A Hf vacancy defect in polar orthorhombic HfO2 (Pca2_1) (charge -3, spin 1/2, about C1 symmetry, nucleus: Hf with 7 O at 2.00 to 2.31 Å, 4.15 Å from the atom with the most spin) was studied in HSE06 (remark: this charge is never the stable one; the electron may be partly the host's own; the isotropic part lacks core polarization), where its Hf-177 isotropic HFCC equals 17.1 MHz and its axial hyperfine constant b of hafnium-177 with A∥ = a + 2b equals 3.03 MHz.